DFT results

According to DFT-PBEsol, a self-supporting film (orientation (100), thickness 1.84 nm) of CoAl (No. 221) (13 atomic planes, top and bottom surfaces terminated by aluminum) (remark: this method missed its lab check on elements' work functions) has a workfunction ϕ of 3.75 eV.
According to RPBE on rescaled r²SCAN geometries, a free-standing 0.7 nm thick (10-10) film of Ru (P63/mmc) (6 atomic layers, both faces Ru-terminated and cut 0.78 Å above the next layer, with 8.7 O atoms/nm² adsorbed in an ordered layer on the top face) (remark: this method missed its lab check on elements' work functions) has a work function Φ averaged over both faces of 5.09 eV.
According to PBEsol on rescaled r²SCAN geometries, a free-standing 0.83 nm thick (010) film of NiSi (Pnma) (5 atomic layers) (remark: this method missed its lab check on elements' work functions) has a workfunction ϕ of 4.88 eV.
According to DFT-r2SCAN, a free-standing 1.81 nm thick (110) film of MoSi2 (I4/mmm) (8 atomic layers) (remark: this method missed its lab check on elements' work functions) has a workfunction ϕ of 4.06 eV.
At the RPBE on rescaled r²SCAN geometries level, a self-supporting film (orientation (11-20), thickness 0.73 nm) of TaN (No. 187) (5-atomic-layer-thick film) (remark: this method missed its lab check on elements' work functions) shows a workfunction ϕ of 4.24 eV.
At the rev-vdW-DF2 level, a cyclopentadienyl (Cp) adlayer on Ir(111) (surface cell area 1.61 nm²) shows an electron work function at a surface coverage of 2.5 nm⁻² of 3.79 eV, an average net Bader charge on each adsorbate at 2.5 nm^-2 of -0.22 e, an electron work function at a surface coverage of 3.1 nm⁻² of 3.59 eV, an average net Bader charge on each adsorbate at 3.1 nm^-2 of -0.26 e, an electron work function at a surface coverage of 3.7 nm⁻² of 4.03 eV and an average net Bader charge on each adsorbate at 3.7 nm^-2 of -0.23 e.
At the rev-vdW-DF2 level, (CH3)3CN/Mo(110) (surface cell area 1.75 nm²) shows an electron work function at a surface coverage of 0.6 nm⁻² of 4.48 eV, an average net Bader charge on each adsorbate at 0.6 nm^-2 of -0.92 e, an electron work function at a surface coverage of 1.1 nm⁻² of 4.17 eV, an average net Bader charge on each adsorbate at 1.1 nm^-2 of -0.93 e, an electron work function at a surface coverage of 1.7 nm⁻² of 3.92 eV and an average net Bader charge on each adsorbate at 1.7 nm^-2 of -0.94 e.
At the rev-vdW-DF2 level, an adlayer of NO on Si-terminated C54-TiSi2(111) (1.36 nm² cell) shows an electron work function at a surface coverage of 0.7 nm⁻² of 4.72 eV, an average net Bader charge on each adsorbate at 0.7 nm^-2 of -2.07 e, an electron work function at a surface coverage of 2.9 nm⁻² of 4.79 eV, an average net Bader charge on each adsorbate at 2.9 nm^-2 of -2.09 e, an electron work function at a surface coverage of 4.4 nm⁻² of 4.83 eV and an average net Bader charge on each adsorbate at 4.4 nm^-2 of -2.08 e.
According to DFT-r2SCAN, a self-supporting film (orientation (111), thickness 1.12 nm) of RuAl (No. 221) (13 atomic planes, top and bottom surfaces terminated by aluminum) (remark: this method missed its lab check on elements' work functions) has a workfunction ϕ of 4.59 eV.
At the rev-vdW-DF2 level, the CH3O adlayer on the Si-terminated Mo5Si3(110) surface (surface cell area 1.01 nm²) (remark: the surface itself rearranges) shows an electron work function at a surface coverage of 9.9 nm⁻² of 3.08 eV and an average net Bader charge on each adsorbate at 9.9 nm^-2 of -0.75 e.
According to RPBE on rescaled r²SCAN geometries, a free-standing 1.14 nm thick (100) film of Rh (Fm-3m) (6 atomic layers, with 6.9 H atoms/nm² adsorbed in an ordered layer on the top face) (remark: this method missed its lab check on elements' work functions) has a work function Φ averaged over both faces of 5.06 eV.
According to rev-vdW-DF2//r²SCAN+rVV10, initially bare Al(110), after adsorbing 4.4 H per nm² (0.90 nm² cell) (remark: a rebuilt layer, which a real surface needn't reach; r2SCAN+rVV10 missed its lab check on level shifts) has a vacuum level relative to the Fermi level of 4.63 eV and a work function change relative to the unmodified surface of 0.38 eV.